{"formula": "self-trapped holes (a peroxide at charge +2) in amorphous In-Zn oxide (In:Zn = 1:1)", "case": "on atoms within a few Å of an O site at the top of the valence band, originally bonded to Zn at 1.95 Å, Zn at 1.97 Å, Zn at 2.00 Å, In at 2.23 Å", "xc": "HSE06 (relaxed in HSE06)", "remark": "a learned potential made the glass; not checked against measurements, and a related check on crystals missed; one site in one model", "transition level below conduction band (+2/0) [eV]": 1.44, "transition level above valence band (+2/0) [eV]": 0.53}
{"formula": "antiparallel bilayer of Bi2Se3 on InSe sliding from AbbA BaCbA to AbbA CbAcB stacking", "case": "site order bottom to top, uppercase = anion, coherently strained layers", "xc": "DFT (LDA)", "remark": "not checked against measurements", "lattice constant [Å]": 4.020, "change in the electrostatic potential step (vacuum above minus below) [mV]": -32.2, "switchable 2D polarization (half the magnitude of the change in the vertical dipole per area) [pC/m]": 0.143, "sliding barrier (out of AbbA CbAcB stacking) [meV per unit cell]": 39.31, "sliding barrier per area (out of AbbA CbAcB stacking) [meV/Å²]": 2.809, "sliding barrier (out of AbbA BaCbA stacking) [meV per unit cell]": 13.03}
{"formula": "Σ3 (111)[1-10] symmetric tilt CSL boundary in CsCl-type IrAl with Ir substituted by Ru", "case": "solute at the Ir site with the most free volume, 1 atom per 0.62 nm²", "xc": "DFT-r2SCAN", "remark": "not checked against measurements", "segregation energy from a substitutional site in bulk IrAl (negative if bound) [eV]": 0.99}
{"formula": "indium gallium oxide (amorphous, 1 In per 1 Ga)", "case": "O atom (bonded to 2 In and 2 Ga; 3.54 Å from the defect) at an O vacancy (charge 0; the missing O was bonded to 3 In and 1 Ga; nearest metals Ga at 1.8 Å, In at 1.8 Å, In at 2.2 Å, In at 2.5 Å and Ga at 3.3 Å)", "xc": "LAK on r²SCAN geometries", "remark": "such values missed their lab check; a learned potential made the glass", "quadrupole coupling C_Q of ¹⁷O [MHz]": 3.42}
{"formula": "bare W(110) versus amorphous Si3N4 with 4.3 F and 4.3 NH per nm²", "case": "initial uptake of tetrakis(dimethylamido)hafnium after the inhibitor (dimethylamino)trimethylsilane (100 Pa; a full layer wherever it stays), precursor pressure of 10 Pa", "xc": "transition-state theory on rev-vdW-DF2//r²SCAN+rVV10 (no better than guessing on published processes)", "remark": "this method missed its lab check on sticking probabilities; first steps on ideal surfaces, not a film's selectivity; one patch of a glass that a learned potential made; the limits are for a further step that takes 1 s or no time; the slab has a lower form; this approach missed its lab check on selectivity; uptake on W(110) may be too high", "lower limit of log10 of the uptake rate on W(110) over that on fluorinated Si3N4 (150 °C)": -13.0, "lower limit of log10 of the uptake rate on W(110) over that on fluorinated Si3N4 (250 °C)": -10.8, "lower limit of log10 of the uptake rate on W(110) over that on fluorinated Si3N4 (350 °C)": -9.3, "upper limit of log10 of the uptake rate on W(110) over that on fluorinated Si3N4 (150 °C)": -11.4, "upper limit of log10 of the uptake rate on W(110) over that on fluorinated Si3N4 (250 °C)": -9.4, "upper limit of log10 of the uptake rate on W(110) over that on fluorinated Si3N4 (350 °C)": -8.0}
{"formula": "gaseous GeF2Br2⁻", "case": "doublet, anion of: dibromodifluorogermane", "xc": "ωB97X-D3(BJ)", "Ge-F distance (center to ligand) [Å]": 1.765, "Ge-Br distance (center to ligand) [Å]": 2.512, "Br-Ge-Br angle [degrees]": 153, "Br-Ge-F angle [degrees]": 99, "F-Ge-F angle [degrees]": 99}
{"formula": "amorphous Si3N4 with surface densities of 4.3 NH2 and 4.3 NH per nm²", "case": "reaction SiMe3(NHSiMe3) → hmds* + H* (by N-H scission, opening one of the surface's Si-N bonds; SiMe3(NHSiMe3) = hexamethyldisilazane), 1.16 nm² supercell", "xc": "optB88-vdW//r²SCAN+rVV10", "remark": "r2SCAN+rVV10 missed its lab check on barriers; its edge-sharing tetrahedra may be unusually reactive; one patch of a glass that a learned potential made; the saddle covers only part of the step; the slab has a lower form", "activation barrier (from the adsorbed state) [eV]": 1.95, "transition-state energy (relative to the separated reactants) [eV]": 0.95}
{"formula": "decomposition Si3H8* → SiH3SiH2SiH2* + H* over Ni-terminated δ-Ni2Si(100), indexed with b < a < c", "xc": "r²SCAN+rVV10//rev-vdW-DF2", "remark": "the same calculation in rev-vdW-DF2 missed its lab check; an adsorbate has partly split; the barrier may be too low, as DFT didn't follow the whole path; it probably has a faster way to split", "activation barrier from the adsorbed reactant [eV]": 0.02}